| Crystal | Symmetry | Case | Method | Result |
|---|---|---|---|---|
| MnCoPtGa | F-43m | - | DFT (r2SCAN) | permittivity at 633 nm (ε1) 11; permittivity at 633 nm (ε2) 11 |
| Ca8Ru3N8 | C2/m | - | DFT (r2SCAN) | net moment 0.00 μB/atom |
| ordered InSb0.5As0.5 | I-42d | recoil-free γ-ray resonance absorption by antimony-121 | r2SCAN+rVV10 | isomer shift against InSb (Sb) 0.51 mm/s; quadrupole coupling (Sb) 0.58 mm/s; field gradient Vzz (Sb) -1.33 ×10²¹ V/m²; field gradient's asymmetry (Sb) 0.00 |
| AuAsO2 | C2 | - | hybrid DFT (HSE06) | calculated band gap 2.33 eV |
| MnPb3Cl8 | C222 | - | hybrid DFT (HSE06) | calculated least direct gap 3.60 eV; calculated band gap with spin-orbit coupling 2.72 eV |
| ZnBiBa2O6 | Fm-3m | - | DFT (r2SCAN) | nearest neighbours (Zn–O) 2.06 Å; nearest neighbours (Bi–O) 2.09 Å; nearest neighbours (Ba–O) 2.94 Å |
| Ti5TaC6 | C2/m | - | DFT (r2SCAN) | interband ε2 (0.5 eV) 12; interband ε2 (0.75 eV) 8.1; interband ε2 (1 eV) 8.0; interband ε2 (1.25 eV) 8.7; interband ε2 (1.5 eV) 12; interband ε2 (2 eV) 17 |
| CsTaP2O8 | C2/m | - | hybrid DFT (HSE06) | calculated band gap 5.12 eV |
| ZnAuMg | Cmcm | - | DFT (r2SCAN) | volume 17.5 Å³/atom |
| Al3RhSc6 | P21/m | - | DFT (r2SCAN) | states at the Fermi level 0.69 per eV per atom |
| UY4P5 | Immm | - | DFT (r2SCAN) | mean Bader charge (Y) 1.84 e; mean Bader charge (U) 1.75 e; mean Bader charge (P) -1.82 e |
| Al4Cu2Zr | P21/m | - | DFT (r2SCAN) | unscreened plasma energy of free electrons 2.74 eV; least unscreened plasma energy over polarisations 2.43 eV; lowest plasmon 16.43 eV; sunlight absorbed by an opaque piece 43 %; daylight through a 10 nm film 15 %; width of hyperbolic range 0.00 eV |
| AuCu3Pd12 | P4/mmm | - | DFT (r2SCAN) | bulk modulus 179 GPa |
| U6O11 | Cm | - | r2SCAN+U | magnetisation 0.65 T |
| Ti4SbN2S | P-6m2 | - | DFT (r2SCAN) | reflectance (450 nm) 51 %; reflectance (550 nm) 53 %; reflectance (633 nm) 56 %; reflectance (650 nm) 56 % |
| CrInF4 | C2/c | - | hybrid DFT (HSE06) | calculated least direct gap 2.03 eV |
| Al11Zr4Si | Pmmm | - | DFT (r2SCAN) | mean interband ε2 from 800 to 2500 nm 27 |
| Au4In3Sn3 | Cm | - | DFT (r2SCAN) | energy of formation -0.20 eV/atom |
| C6H7ClO4S | P212121 | - | r2SCAN+rVV10 | nearest neighbours (C–H) 1.09 Å; nearest neighbours (C–C) 1.33 Å; nearest neighbours (O–S) 1.43 Å; nearest neighbours (C–O) 1.47 Å; nearest neighbours (C–Cl) 1.74 Å |
| PuCa2O6 | Pnnm | - | DFT (r2SCAN) | net moment 0.00 μB/atom |
| V4CaO10 | Pmm2 | - | r2SCAN+U | volume 12.9 Å³/atom |
| NpPb2Na3Se6 | C2/m | - | r2SCAN+rVV10 | volume 26.5 Å³/atom |
| SnK4Te2Se2 | Pnma | - | r2SCAN+rVV10 | electron mass (along a) 0.51 m_e; electron mass (along c) 0.52 m_e; electron mass (along b) 0.52 m_e |
| CsK3I4 | P2/c | - | r2SCAN+rVV10 | mean Bader charge (Cs) 0.80 e; mean Bader charge (K) 0.83 e; mean Bader charge (I) -0.83 e |
| PuIn2YSe4 | P2/m | - | r2SCAN+rVV10 | mean electron mass 20.00 m_e |
| MnTaTi4 | C2/m | - | DFT (r2SCAN) | bulk modulus 151 GPa |
| Pt3Rh | Cmmm | - | DFT (r2SCAN) | absorption of a small sphere in water (400 to 700 nm) 9.5 μm²/μm³; absorption of a small sphere in water (700 to 1350 nm) 1.8 μm²/μm³ |
| titanyl sulfate | Pnma | - | r2SCAN shifted to the HSE06 gap | onset of direct absorption at 1 per μm 3.72 eV; calculated onset above band gap 0.02 eV; onset of direct absorption at 10 per μm 3.77 eV; direct absorption at 589 nm 0.00 per μm; efficiency of an ideal solar cell 0.5 μm thick by direct absorption 0.5 % |
| VGaI4 | P2/m | - | r2SCAN+U+rVV10 | states at Fermi level with spin-orbit coupling 0.25 per eV per atom |
| LiGaSiF6 | P312 | - | DFT (r2SCAN) | quadrupole coupling size (Ga) 6.04 MHz; highest NQR line (Ga) 3.02 MHz; field gradient Vzz (Si) 0.121 ×10²¹ V/m²; field gradient's asymmetry (Si) 0.00; field gradient Vzz (F) 11.5 ×10²¹ V/m²; field gradient's asymmetry (F) 0.21 |
| AlZn4Ba2Si3 | P-4m2 | - | DFT (r2SCAN) | absorption of a small sphere in water (400 to 700 nm) 10 μm²/μm³; absorption of a small sphere in water (700 to 1350 nm) 7.1 μm²/μm³ |
| UNpSbN2 | I4mm | - | DFT (r2SCAN) | nearest neighbours (U–N) 2.21 Å; nearest neighbours (Np–N) 2.31 Å; nearest neighbours (Np–Sb) 3.37 Å |